DFT results

At the DFT-PBE level, AuCu2Sn in Amm2 shows a unit cell dimension a of 4.354 Å, a b of 5.946 Å, a cell parameter along the c axis of 10.24 Å, a D_calc of 11.10 g/cc, a mean nearest-neighbour (NN) spacing of 2.714 Å and a shortest bond length from Sn to its first coordination sphere of 2.775 Å.